linear response in r²SCAN gives orthorhombic Cs3Ag7 in No. 65 an electron-phonon coupling constant of 0.33.

linear response in r²SCAN gives rhombohedral ordered Zr0.5Ti0.5N in No. 166 an electron-phonon coupling constant of 0.82.

linear response in r²SCAN gives tetragonal Ho2ZnSb4 in No. 115 an electron-phonon coupling constant of 0.42.

linear response in r²SCAN gives cubic Pr4GaSe3 in No. 221 an electron-phonon coupling constant of 0.18.